First-principles data

## K2O6ReTl (space group No. 225)
r2SCAN results
crystal density: 6.79 g/cm3
E_compound − E_competing phases: 92 meV per atom
cohesive energy: 4.45 eV/atom

## GeMnTi (space group No. 189), spin polarization neglected
r2SCAN results
volume per atom: 14 Å³/atom

## CuAl2PS2 (space group I-4m2)
r2SCAN+rVV10 results
formation energy per atom: -0.9 eV/atom

## CoF2 (cobalt(II) fluoride) (space group No. 225)
r2SCAN+U fit to orders, Monte Carlo results
T_N (fit to magnetic configurations): 7 K
experiment: CoF2 (tetragonal, P42/mnm): Néel temperature 38 K

## CoCu2O3 (space group No. 59), element: Cu
PBEsol+U+V results
mean Hubbard parameter U from linear-response calculations: 9.29 eV
mean extended Hubbard parameter V for metal–ligand pairs (linear response): 0.99 eV
fraction of d character at the top of the valence band in PBEsol+U+V: 17 %

## AgCdI3 (space group No. 9)
LDA results
calculated Eg: 1.6 eV

## NpPd6Sr2 (space group No. 164)
PBE results
largest local moment: 3.76 μB
magnetic polarization J: 0.00 T
Fermi-level spin polarization magnitude: 0.0 %
magnetic energy difference ΔE = E_other − EFM (lowest-energy other order): -3 meV per magnetic atom

## EuPd2Sb2 (space group No. 129)
r2SCAN results
crystal density: 8.80 g/cm3
cohesive energy: 3.94 eV/atom
N(EF): 0.54 per eV per atom